Simulation summary

Compound	Case	Functional	Remark	Net s spin on the atom (in its PAW sphere) [electrons]	Net p spin on the atom (in its PAW sphere) [electrons]	Net d spin on the atom (in its PAW sphere) [electrons]
low-density amorphous InGaZnO4 (5.24 g/cm³)	In atom (neighbours O at 2.07, 2.11, 2.15, 2.16 and 2.21 Å; nearest metal Ga at 2.98 Å; 7.3 Å from the defect) at an O vacancy holding two H (charge +1; as one H on metal and a hydroxyl; the missing O was bonded to 1 In, 1 Ga and 1 Zn; nearest metals Ga at 1.7 Å, Zn at 2.0 Å, Zn at 2.9 Å, In at 3.0 Å and In at 3.6 Å)	r2SCAN meta-GGA	a learned potential made the glass	0.003	0.000	0.000